Simulation summary

A tantalum substitutional on yttrium (Ta$_{\mathrm{Y}}$) in YCo$_{2}$Ga$_{2}$ (I4/mmm, #139) (1/5 substitution) was studied in r²SCAN, where its density of states within about 0.4 eV of the Fermi level equals 0.614 states/eV per atom. Within r2SCAN+D3(BJ), a zinc substitutional on aluminum (Zn$_{\mathrm{Al}}$) (site 3 of 5) in InAl$_{5}$As$_{2}$Sb$_{4}$ (P3m1, #156) (1/20 substitution) is found to have a calculated widest gap near the Fermi level of 0.853 eV and a calculated gap between filled and empty levels of 0.000 eV.